Computed values

Ag<sub>5</sub>Pd<sub>3</sub>Al [No. 44] / DFT-LDA (remark: doubtful: it includes the strain energy of another functional's geometry) / Pd<sub>8</sub>Al–Ag<sub>8</sub>Al mixing energy (I4/mmm endmembers as reference): -61.82 meV per atom
VMo<sub>4</sub> [No. 12], (100) facet, d<sub>slab</sub> = 6.3 Å / HSE06 hybrid DFT (remark: doubtful: it includes the strain energy of another functional's geometry) / surface formation energy: 3.33 J m-2
Mo<sub>2</sub>CoNi [No. 139], (100) facet, d<sub>slab</sub> = 5.5 Å / r2SCAN meta-GGA / work function: 4.30 eV
dhcp Ag, substitutional Zr (site 1 of 2), 1 out of 36 / r2SCAN meta-GGA / DOS within ~0.4 eV of E<sub>F</sub>: 0.317 states/eV per atom
Mg4FeRh5 [P4/mmm] / MACE-MPA-0 (machine-learned potential) / bulk modulus B<sub>0</sub>: 124 GPa
Sr<sub>3</sub>Pd<sub>2</sub>Ge<sub>4</sub>, (110)-oriented film, thickness ≈ 8 Å, indices referred to the ordered cell, Ni substituted for the outermost Pd / optB88-vdW / calculated E<sub>gap</sub>: 0.00 eV
Mn2YB2 [I4/mmm], point defect Al_{B}, 1 in 10 / DFT-LDA / DOS within ~0.4 eV of E<sub>F</sub>: 0.701 states/eV per atom / spin polarisation near the Fermi level: -1.89 % / total spin moment per cell: 17.49 Bohr magnetons / maximum site-projected spin moment: 2.043 Bohr magnetons
Co<sub>2</sub>GaGe<sub>2</sub> [No. 164] / WC (remark: doubtful: it includes the strain energy of another functional's geometry) / formation energy per atom: -0.27 eV/atom
LiYS<sub>2</sub> [No. 141] / HISS / calculated maximum gap around the Fermi energy: 3.427 eV / calculated HOMO-LUMO gap: 3.427 eV
Mo3WSi4Ge4 [Immm] / PET-OMat-S (machine-learned potential) / formation energy per atom: -0.23 eV/atom
HfNbC [No. 8] / PET-OMat-S (machine-learned potential) / formation energy per atom: -0.59 eV/atom
Bi6O3GeS5 [Cm], far pair / rVV10 (remark: doubtful: the moment doesn't fit the electron count, so bands are partly filled on this k-mesh) / total spin moment per cell: 1.878 Bohr magnetons / maximum site-projected spin moment: 0.589 Bohr magnetons
Ta<sub>2</sub>Ru<sub>5</sub>Al<sub>3</sub> [No. 2], substitutional Hg on the Al site (site 1 of 2), 1 out of 9 / vdW-DF-C09 / DOS within ~0.4 eV of E<sub>F</sub>: 0.436 states/eV per atom
A15 V<sub>3</sub>Ir [No. 223], substitutional Co on the Ir site, 1 out of 8 / r2SCAN meta-GGA / DOS within ~0.4 eV of E<sub>F</sub>: 0.764 states/eV per atom
MgCuP [No. 216], neutral Cu on the Mg site, 24 atoms per supercell, pure elements as reference / HSE06 hybrid DFT (remark: doubtful: it includes the strain energy of another functional's geometry) / defect formation enthalpy ΔH<sub>f</sub>: 1.43 eV
B4PAs2Sb [Cm], neutral P-on-Sb antisite, 48-atom cell, from the pure elements / r2SCAN+D4 (remark: doubtful: the cell isn't fully relaxed) / defect formation enthalpy ΔH<sub>f</sub>: -1.70 eV